First-principles data

compound  symmetry  system  functional  result
TaW  Cmmm  +1.2% biaxial strain in the (001) plane  GGA-PBEsol  longest distance from Ta to its first shell of neighbours 2.821 Å; strain normal to the (001) plane -1.271 %
tantalum oxide (Ta2O5)  Pbam  biaxial ε∥ = +2.4%, (010) plane  DFT-LDA  longest distance from Ta to its first shell of neighbours 2.018 Å; strain normal to the (010) plane 0.114 %
tantalum niobium carbide (TaNb2C3)  Immm  biaxial ε∥ = -1%, (001) plane  DFT-LDA  longest distance from Ta to its first shell of neighbours 2.192 Å; strain normal to the (001) plane 0.658 %
TaSbO5  Cmmm  at 20 GPa  GGA-PBE  longest distance from Ta to its first shell of neighbours 1.888 Å; change in volume -15.80 %